First-principles data

r2SCAN+U gives monoclinic CeClMoO4 in No. 14 a nearest neighbours (Mo–O) of 1.74 Å, a nearest neighbours (Ce–O) of 2.48 Å and a nearest neighbours (Ce–Cl) of 2.98 Å.
DFT (r2SCAN) predicts that PrOs2 in Fd-3m has a nearest neighbours (Os–Os) of 2.72 Å and a nearest neighbours (Pr–Os) of 3.19 Å.
r2SCAN+rVV10 predicts that Ba2ScSnTe5 in Cmc21 has a nearest neighbours (Sn–Te) of 2.86 Å, a nearest neighbours (Sc–Te) of 2.88 Å and a nearest neighbours (Ba–Te) of 3.40 Å.
DFT (r2SCAN) gives rhombohedral Fr2HfO12Te3 in No. 166 a nearest neighbours (Te–O) of 1.87 Å, a nearest neighbours (Hf–O) of 2.06 Å and a nearest neighbours (Fr–O) of 3.19 Å.
DFT (r2SCAN) gives orthorhombic cesium potassium copper oxide (CsK2CuO2) in No. 58 a nearest neighbours (Cu–O) of 1.79 Å, a nearest neighbours (K–O) of 2.57 Å and a nearest neighbours (Cs–O) of 3.20 Å.
DFT (r2SCAN) predicts that cubic Sr-Ni compound Sr4Ni in No. 221 has a nearest neighbours (Sr–Ni) of 3.01 Å and a nearest neighbours (Sr–Sr) of 4.25 Å.
DFT (r2SCAN) gives SiS2 in I212121 a nearest neighbours (Si–S) of 2.14 Å.
DFT (r2SCAN) predicts that tetragonal CSi2W2Y in No. 123 has a nearest neighbours (W–C) of 2.10 Å, a nearest neighbours (Si–Si) of 2.33 Å and a nearest neighbours (Y–C) of 2.66 Å.
r2SCAN+rVV10 predicts that panichiite (Cl6H8N2Sn) has a nearest neighbours (N–H) of 1.02 Å and a nearest neighbours (Sn–Cl) of 2.44 Å.
DFT (r2SCAN) predicts that orthorhombic Pd-Pt compound Pd3Pt4 in No. 71 has a nearest neighbours (Pd–Pt) of 2.76 Å, a nearest neighbours (Pd–Pd) of 2.77 Å and a nearest neighbours (Pt–Pt) of 2.77 Å.
DFT (r2SCAN) predicts that orthorhombic Rh-Pt-In compound RhPt3In in No. 63 has a nearest neighbours (Pt–In) of 2.78 Å, a nearest neighbours (Pt–Pt) of 2.79 Å and a nearest neighbours (Rh–Pt) of 2.79 Å.
r2SCAN+U predicts that cubic francium lithium plutonium bromide (Fr2LiPuBr6) in No. 225 has a nearest neighbours (Li–Br) of 2.77 Å, a nearest neighbours (Pu–Br) of 2.87 Å and a nearest neighbours (Fr–Br) of 3.99 Å.
r2SCAN+rVV10 gives orthorhombic C4H7AgN2O3 in No. 20 a nearest neighbours (N–H) of 1.01 Å, a nearest neighbours (C–H) of 1.09 Å, a nearest neighbours (C–O) of 1.24 Å and a nearest neighbours (Ag–O) of 2.10 Å.
DFT (r2SCAN) gives orthorhombic Zr-Co-Rh compound Zr6CoRh2 in No. 38 a nearest neighbours (Zr–Co) of 2.55 Å and a nearest neighbours (Zr–Rh) of 2.59 Å.
DFT (r2SCAN) predicts that Y3SnC in Pm-3m has a nearest neighbours (Y–C) of 2.44 Å and a nearest neighbours (Y–Sn) of 3.46 Å.
r2SCAN+U predicts that trigonal lithium bismuth cobalt fluoride (LiBiCoF6) in No. 163 has a nearest neighbours (Li–F) of 2.02 Å, a nearest neighbours (Co–F) of 2.03 Å and a nearest neighbours (Bi–F) of 2.28 Å.